Simulation summary

[PBE] AgCuCl2 (space group P3m1), +2.4% biaxial strain in the (0001) plane, other dimensions held: lowest optical phonon frequency at Γ (imaginary shown as negative) = 10.36 1/cm
[r²SCAN] VNbCN (space group P3m1): enthalpy of formation = -0.88 eV atom⁻¹
[PBEsol] GaAlNP (space group P3m1) (remark: without LO-TO splitting): maximum zone-center phonon frequency (no LO-TO splitting) = 544 1/cm
[PBE+D3(BJ)] SrHgPBr (space group Pmm2), +2% axial strain along [010] at fixed cross-section (remark: doubtful): static dielectric constant = 13.1